Calculated properties

DFT-HSE06 predicts that CaSnTeO₆ [No. 149] has a calculated band gap of 4.62 eV.
r²SCAN+rVV10 predicts that iridium tungsten selenide (IrW₇Se₁₆) [No. 38] has a shear modulus of 33 GPa and a Young's modulus of 82 GPa.